{"formula": "Rb₄NbO₄", "sg": "#12", "xc": "SCAN+rVV10", "remark": "doubtful: it includes the strain energy of another functional's geometry", "enthalpy of formation [eV atom⁻¹]": -1.85}
{"formula": "TiRhGe", "sg": "#189", "xc": "r²SCAN-L", "enthalpy of formation [eV atom⁻¹]": -0.71}
{"formula": "Na₃TaSe₂S₂", "sg": "#42", "xc": "SevenNet-0 (machine-learned potential)", "enthalpy of formation [eV atom⁻¹]": -1.04}
{"formula": "Rb₂SBr₆", "sg": "#225", "xc": "PET-OMat-S (machine-learned potential)", "enthalpy of formation [eV atom⁻¹]": -0.95}
{"formula": "InGa₃As₄", "sg": "#160", "xc": "HSE06 hybrid DFT", "enthalpy of formation [eV atom⁻¹]": -0.42}
{"formula": "WReTeSe₃", "sg": "#31", "xc": "rev-vdW-DF2", "enthalpy of formation [eV atom⁻¹]": -0.15}
{"formula": "CoNi₃Pt₂", "sg": "#156", "xc": "MACE-MPA-0 (machine-learned potential)", "enthalpy of formation [eV atom⁻¹]": 0.03}
{"formula": "Hf₂PtSSe₅", "sg": "#156", "xc": "DFT (PBEsol)", "remark": "doubtful: it includes the strain energy of another functional's geometry", "enthalpy of formation [eV atom⁻¹]": -1.08}
{"formula": "La₂AuAg₃", "sg": "#25", "xc": "r²SCAN+SOC", "enthalpy of formation [eV atom⁻¹]": -0.47}
{"formula": "LaNiSn", "sg": "#194", "xc": "HSE06 hybrid DFT", "enthalpy of formation [eV atom⁻¹]": -0.62}
{"formula": "Pb₂GeSn", "sg": "#166", "xc": "PET-OMat-S (machine-learned potential)", "enthalpy of formation [eV atom⁻¹]": 0.20}
{"formula": "FeGeN₂", "sg": "#194", "xc": "DFT (PBEsol)", "enthalpy of formation [eV atom⁻¹]": 0.16}
{"formula": "TaNi₃", "sg": "#194", "xc": "SevenNet-0 (machine-learned potential)", "enthalpy of formation [eV atom⁻¹]": -0.39}
{"formula": "CdZn3SeTe3", "sg": "R3m", "xc": "WC", "enthalpy of formation [eV atom⁻¹]": -0.35}
{"formula": "Cd₂ZnSe₃", "sg": "#9", "xc": "PET-OMat-S+D3(BJ) (machine-learned potential)", "enthalpy of formation [eV atom⁻¹]": -0.58}
{"formula": "Hf₅Cu", "sg": "#123", "xc": "HSE06 hybrid DFT", "enthalpy of formation [eV atom⁻¹]": 0.00}
{"formula": "W₄CuGa", "sg": "#97", "xc": "DFT-LDA", "remark": "doubtful: it includes the strain energy of another functional's geometry", "enthalpy of formation [eV atom⁻¹]": 0.25}
{"formula": "Mg₂PtAg", "sg": "#123", "xc": "r2SCAN meta-GGA", "enthalpy of formation [eV atom⁻¹]": -0.56}
{"formula": "Ir2CoAl3", "sg": "P-3m1", "xc": "DFT-LDA", "enthalpy of formation [eV atom⁻¹]": -0.86}
{"formula": "YSeF", "sg": "Pnma", "xc": "DFT-LDA", "remark": "doubtful: it includes the strain energy of another functional's geometry", "enthalpy of formation [eV atom⁻¹]": -3.01}
{"formula": "Sc₆TaNbO₂", "sg": "#225", "xc": "r²SCAN+rVV10", "enthalpy of formation [eV atom⁻¹]": -1.17}
{"formula": "Fe₆Ga₃Al₂V", "sg": "#71", "xc": "r2SCAN meta-GGA", "remark": "doubtful: it relaxed to a cell whose proportions differ from the given one's by over 8%", "enthalpy of formation [eV atom⁻¹]": -0.06}
{"formula": "SrAg₂SiS₃Se", "sg": "#1", "xc": "DFT (PBEsol)", "enthalpy of formation [eV atom⁻¹]": -0.85}
{"formula": "TiRu3", "sg": "Pm-3m", "xc": "r²SCAN+rVV10", "remark": "doubtful: it includes the strain energy of another functional's geometry", "enthalpy of formation [eV atom⁻¹]": -0.20}
{"formula": "W₃Fe", "sg": "#225", "xc": "r2SCAN meta-GGA", "remark": "not the ground state", "enthalpy of formation [eV atom⁻¹]": 0.20}
{"formula": "TlBiTe₂", "sg": "#160", "xc": "PET-MAD-S 1.6 (machine-learned potential)", "enthalpy of formation [eV atom⁻¹]": -0.37}
{"formula": "La₂In₂SiGe₃", "sg": "#156", "xc": "DFT (PBEsol)", "enthalpy of formation [eV atom⁻¹]": -0.50}
{"formula": "Ca₂AlTaO₆", "sg": "#225", "xc": "GAM", "enthalpy of formation [eV atom⁻¹]": -2.54}
{"formula": "HfTiIr₂Cu₂Ga₂", "sg": "#115", "xc": "HSE06 hybrid DFT", "enthalpy of formation [eV atom⁻¹]": -0.63}
{"formula": "CrRh3", "sg": "Pm-3m", "xc": "HSE06 hybrid DFT", "remark": "doubtful: it includes the strain energy of another functional's geometry", "enthalpy of formation [eV atom⁻¹]": -0.17}
{"formula": "Al₄BP₅", "sg": "#119", "xc": "r²SCAN+rVV10", "remark": "doubtful: it includes the strain energy of another functional's geometry", "enthalpy of formation [eV atom⁻¹]": -0.52}
{"formula": "SrAg₂GaSn", "sg": "#44", "xc": "DFT-LDA", "remark": "doubtful: it includes the strain energy of another functional's geometry", "enthalpy of formation [eV atom⁻¹]": -0.37}